Simulation summary

Ga2SnI6 (R3) was studied in SevenNet-0+D3(BJ) (machine-learned potential), where its shear modulus (Hill average) equals 5.65 GPa, its Young's modulus (Hill average) equals 14.99 GPa, its elastic constant C11 equals 25.90 GPa, its elastic constant C12 equals 10.90 GPa, its elastic constant C13 equals 9.47 GPa and its elastic constant C33 equals 19.82 GPa.